compound & case & theory & remark & result \\
\hline
O$_{2}$(a) → 2 O(a) over Rh(111) predosed with O to 11.9 atoms/nm² & 1.01 nm² cell & harmonic transition-state theory on rev-vdW-DF2 & this method missed its lab check on clean surfaces' barriers & log10 of the forward rate constant in s⁻¹ (200 °C) 9.0; log10 of the forward rate constant in s⁻¹ (300 °C) 9.7; log10 of the forward rate constant in s⁻¹ (400 °C) 10.2; log10 of the backward rate constant in s⁻¹ (300 °C, per site at unit coverages) -2.7 \\
wurtzite-structure Al$_{0.75}$Sc$_{0.25}$N containing 2.08 at.% calcium and 2.08 at.% zirconium relative to total cations & stress-free, one quasi-random Al34Sc12ZrCaN48 cell & LDA & the same calculation in r2SCAN+rVV10 missed its lab check & optical permittivity perpendicular to c 5.28; optical permittivity along c 5.53 \\
vdW heterobilayer (top layer SnS$_{2}$, bottom layer GaS, parallel orientation, AbbA CaB stacking) & sites lettered from the bottom, anions in capitals, strained to a common lattice & optB86b-vdW & not checked against measurements & valence band maximum relative to the vacuum above -6.272 eV; conduction band minimum relative to the vacuum above -5.369 eV \\
bare TaC(100) & surface Ta atom (bonded to 5 C; 0.2 Å below the surface's top heavy atom; one of 13 alike) & r2SCAN+rVV10 & - & shortest bond length Ta-C 2.07 Å; longest bond length Ta-C 2.23 Å \\